Computed values

aqueous hydrolysis of the Si-O bond joining Si(CH2Cl)(CH3)2 and OSiH3 in a silylated-oxide or low-k-film cluster model, with water as the only reagent, microsolvated by 3 additional waters, in pure water, associative channel / LC-ωPBE-D3(BJ)/SMD//B3LYP-D4 (remark: this method missed its lab check; in ωB97M-V/SMD it lies below a neighboring minimum, so is no barrier from that side) / ΔG of TS2 vs. separated reactants (H transfer, 25 °C) 125.0 kJ mol⁻¹
c-BN, Be-for-B substitution adjacent to a C-for-N substitution, charge -1, spin 1/2, about C3v symmetry, nucleus: Be with 3 N at 1.63 Å and 1 C at 1.82 Å, part of the defect, 1.82 Å from the atom with the most spin / PBEsol on HSE06 geometries / isotropic part of the beryllium-9 hyperfine coupling tensor -10.4 MHz / ⁹Be anisotropic hyperfine parameter b (A∥ = a + 2b) -4.13 MHz / ⁹Be quadrupole coupling constant 1.02 MHz / site spin magnetisation (Voronoi-cell integration) 0.135 electrons
α-cristobalite SiO2(101) with 4.9 single silanols per nm² after addition of 3.7 HCl per nm², recoil ejection of H from the surface, kick along the outward normal to the H atom and not to its ligands, which has 1 H-Cl bond to the surface or its ligands and lies 0.40 Å below the highest atom, 1.63 nm² cell at 0 K, one trajectory after a recoil of 6.118 eV / r²SCAN molecular dynamics / emission angle with respect to the normal at the moment the hydrogen escapes the surface 71 degrees / E_∥ of H as it clears the surface 1.41 eV / kinetic energy of the substrate when H clears the surface 0.20 eV / Δr_max of the slab atoms as the ejected H comes clear 0.14 Å
aqueous oxidation of the Si-Si bond of SiH(OSiH3)2-SiH3 (a cluster model of silicon's native oxide) by ClO⁻, multistep oxidation in 1 M etchant with 3 extra explicit solvent waters / B3LYP-D4/C-PCM (remark: this method missed its lab check; only the oxidant's O transfer was searched, and its Cl transfer may be much faster) / increase in Gibbs energy at 25 °C across the pair of points setting the barrier in ωB97M-V 42.3 kJ mol⁻¹
gas-phase protolysis NbCp(CO)4 + N2H4 → Nb(NH2NH)(CO)4 + CpH / r²SCAN-D4//ωB97X-D3(BJ) (remark: the same calculation in ωB97M-V missed its lab check on transition metals' reaction enthalpies) / Δ_rH(298 K) 121.5 kJ mol⁻¹
theta-Al2O3, Mg-for-Al substitution adjacent to an Al-site vacancy, charge -1, spin 3/2, on the Al site with 4 O at a mean 1.77 Å and the Al site with 6 O at a mean 1.93 Å, about Cs symmetry, nucleus: Mg with 6 O at 1.99 to 2.15 Å, part of the defect, 3.56 Å from the atom with the most spin / DD-PBE0 on HSE06 geometries (remark: the ground state is unsure; the isotropic part lacks core polarization) / isotropic hyperfine constant a(²⁵Mg) 0.28 MHz / b(²⁵Mg) = (A∥ − a)/2 -0.06 MHz
Al7BN8 (space group No. 8), Cr-for-B substitution, ordered alloy / r²SCAN with HSE06 band edges (remark: such peaks were too low in GaN; this method missed its lab check on levels) / free-to-bound emission peak (radiative electron capture, initial q = +1) 1.89 eV
near-interface oxygen vacancy in the Al2O3/As-terminated In0.5Ga0.5As(001) stack, 5.2 Å into amorphous Al2O3 from interface 1, the upper As-terminated In0.5Ga0.5As(001) face against Al2O3 / TASK (remark: one site in one model; a metastable level in HSE06; the same calculation in HSE06 missed its lab check) / +1/0 CTL relative to the In0.5Ga0.5As VBM 0.68 eV
gaseous CH2SiMe3, name: trimethylsilylmethyl radical / G0W0@ωB97X-D3(BJ)//ωB97X-D3(BJ) (remark: not checked against measurements) / vertical ionization energy from occupied level 7 (counted from the HOMO, degenerate levels as one) 14.3 eV / vertical ionization energy from occupied level 8 (counted from the HOMO, degenerate levels as one) 14.7 eV / vertical ionization energy from occupied level 9 (counted from the HOMO, degenerate levels as one) 15.8 eV / vertical ionization energy from occupied level 10 (counted from the HOMO, degenerate levels as one) 20.8 eV / vertical ionization energy from occupied level 11 (counted from the HOMO, degenerate levels as one) 22.0 eV / vertical ionization energy from occupied level 12 (counted from the HOMO, degenerate levels as one) 23.1 eV
the gas-phase protolysis TiI4 + HBr → TiBrI3 + HI / transition-state theory with Eckart tunneling on CCSD(T)//ωB97X-D3(BJ) (remark: the same calculation in ωB97M-V missed its lab check on rates; its basis overbinds saddles with such heavy atoms, so the barrier is probably too low) / common logarithm of the high-pressure limiting rate coefficient in cm³ molecule⁻¹ s⁻¹ at 100 °C -20.2 / common logarithm of the high-pressure limiting rate coefficient in cm³ molecule⁻¹ s⁻¹ at 200 °C -18.5 / common logarithm of the high-pressure limiting rate coefficient in cm³ molecule⁻¹ s⁻¹ at 300 °C -17.3 / common logarithm of the high-pressure limiting rate coefficient in cm³ molecule⁻¹ s⁻¹ at 400 °C -16.4
4H-SiC, Mg-for-Si substitution adjacent to a vanadium-for-Si substitution, 4H polytype, charge 0, spin 1/2, on the hexagonal site of Si and the quasi-cubic site of Si, about C1 symmetry, nucleus: Si with 4 C at 1.85 to 1.89 Å, 1.85 Å from the atom with the most spin, the higher in isotropic coupling's size of 2 such / DFT-HSE06 (remark: the isotropic part lacks core polarization) / isotropic HFCC of ²⁹Si 29.4 MHz / anisotropic ²⁹Si hyperfine constant b (A∥ = a + 2b) -1.73 MHz
(Na, Al)-codoped ZnO in the rocksalt structure (25% and 25% of cation sites, respectively), relaxed lattice parameters and positions (zero stress), one Zn24Na12Al12O48 SQS, no configurational averaging / r²SCAN+rVV10 / effective coordination number around Zn 5.4 / average bond distance of Zn to its bonded neighbors 2.104 Å / effective coordination number around Al 5.4 / average bond distance of Al to its bonded neighbors 1.926 Å / effective coordination number around Na 5.8 / average bond distance of Na to its bonded neighbors 2.263 Å
AlRu (space group No. 221), pair of substitutional copper (replacing ruthenium) and interstitial oxygen atoms, isostructural with CsCl, 108 atomic sites per supercell / DFT-r2SCAN / pair separation r(Cu–O) for the most stable structure identified 2.31 Å
reaction Ti(N(CH3)2)2Cl2* → Ti(CH3NCH2)(N(CH3)2)Cl2* + H* on Si-terminated C54-TiSi2(111) precovered with 7.3 CH3 per nm², A = 1.36 nm² / optB88-vdW//rev-vdW-DF2 (remark: the same calculation in rev-vdW-DF2 missed its lab check on clean surfaces' barriers; the layer has a lower arrangement that the search missed; the surface itself rearranges; counts from the reactant's rearranged layer; may include a further rebuilding of the surface) / saddle-point energy with respect to the gaseous reactant 0.92 eV
amorphous In-Ga-O with In:Ga = 2:1, O atom (bonded to 2 In and 1 Ga; 3.74 Å from the defect) at interstitial H (charge +1; as a hydroxyl; nearest metals In at 2.5 Å, In at 2.6 Å, In at 2.8 Å, Ga at 2.8 Å and In at 3.1 Å) / DFT-r2SCAN (remark: not checked against measurements; a learned potential made the glass; without the cell's charged background, about 0.2 eV higher per unit of positive charge; with the core hole its sign may differ) / O 1s binding energy shift in the initial-state approximation, relative to the O mean in the pristine film 0.22 eV / initial-state O 1s core-level binding energy shift relative to the same atom in the defect-free structure 0.21 eV
interstitial H in a non-crystalline In-Ga-Zn mixed oxide (In:Ga:Zn = 2:1:1 by moles of metal), E_F at the CBM, referenced to ½H2 / HISS (remark: a learned potential made the glass; the activation energy is too high, to judge by measurements) / sample-to-sample σ of the lowest-site formation energy plus long-range migration barrier, q = +1 0.07 eV
gas-phase adduct of NiCl2 with HI preceding protonolysis to NiClI and HCl, 2S+1 = 3 / r²SCAN-D4//ωB97X-D3(BJ) (remark: not checked against measurements) / H − H(separated reactants) at 298 K -44.2 kJ mol⁻¹
(0001) face of bare rhenium, ordered monolayer of the amine C6H7N (R-NH2 → RNH2*, R = phenyl), Γ = 3.81 molecules nm⁻², 2/cell / rev-vdW-DF2 (remark: this kind of calculation missed its lab check; not every molecule is bonded to the surface; a ring has leant over, and binds through its carbons) / SAM thickness (uncoated surface's top atom to molecules' top atom, H atoms excluded) 4.5 Å
diamond cubic Si (space group Fd-3m), interstitial Rh, charge +1, spin 1, about Td symmetry, nucleus: Si with 4 Si at 2.35 Å, 4.75 Å from the atom with the most spin, mean of 4 alike / DFT-HSE06 / site spin magnetisation (Voronoi-cell integration) -0.001 electrons
aqueous reaction NH2OH + H16OSi10 (SMILES O[SiH]1[SiH]2[SiH2][SiH]3[SiH2][SiH]([SiH2]2)[SiH2][SiH]1[SiH2]3) → H19NO2Si10 (SMILES NO[SiH](O)[SiH]1[SiH2][SiH]2[SiH2][SiH2][SiH2][SiH]([SiH2]2)[SiH2]1), solutes in molecular (undissociated) form, 1 M in pure water, implicit solvation only / ωB97M-V/SMD//B3LYP-D4 (remark: checked against only a few measurements) / ΔG_rxn at 25 °C -54.6 kJ mol⁻¹ / ΔE_elec of reaction -97.9 kJ mol⁻¹
Si(NHSiH3)2F-NHSiH3 + CH3COOH in aqueous solution, Si-N bond cleavage (silicon nitride cluster model), extra explicit waters: 3, etchant: 1 M, mechanism: associative / ωB97M-V/C-PCM//B3LYP-D4 (remark: this method missed its lab check; ωB97M-V's Si-N barriers are far below those from measured etch rates) / effective activation Gibbs energy at 25 °C (maximum rise above the lowest preceding minimum, reactants included) 61.9 kJ mol⁻¹ / log10 of the per-bond transition state theory rate in s⁻¹ at 25 °C in 1 M etchant 2.0
a (111) superlattice of perovskite BaTiO3 and BaSnO3, 3 and 1 cation planes in turn, stress-free, space group C2, pseudocubic axes a ≤ b ≤ c / DFT-PBEsol (remark: not checked against measurements; functionals disagree on whether it's polar) / average polar displacement of Ti along a 0.000 Å / average polar displacement of Ti along b 0.062 Å / mean polar off-centring of titanium along the c axis 0.062 Å
a free-standing (100) film of 6 cation layers cut from polar orthorhombic (Pca21) ZrO2, polar axis c, 1×2 cell, bare, doped with 1 N for O and 1 F for O per 51 Å² cell, dopants in the middle layers / r²SCAN+rVV10 (remark: not checked against measurements; the doped film is only metastable) / shortest fluorine–nitrogen distance 2.56 Å / average change in bond vectors far from the dopants 0.02 Å
non-crystalline In–Ga–Zn oxide with [In]:[Ga]:[Zn] = 1:1:4, O atom (bonded to 4 Zn; 2.58 Å from the defect) at an O vacancy (charge 0; the missing O was bonded to 4 Zn; nearest metals Zn at 1.6 Å, Zn at 1.9 Å, Zn at 1.9 Å, Zn at 3.0 Å and In at 3.6 Å) / DFT-r2SCAN (remark: such values missed their lab check; a learned potential made the glass) / ¹⁷O C_Q 1.48 MHz / η_Q 0.79